| crystal | system | method | remark | defect level (+6/+5) above EV of a-InGaZn₄O₇ [eV] |
|---|---|---|---|---|
| N_O with added H near the a-Al₂O₃/a-InGaZn₄O₇ interface | 2.2 angstroms inside the InGaZn₄O₇ (amorphous) from interface 1 | HSE06 hybrid DFT | one site in one model; the glass itself may hold the carrier; the passivant doesn't stay bonded at the defect; includes a wider rearrangement of the stack; an unsure charge correction; its depth differs with its charge; this method missed its lab check | 0.97 |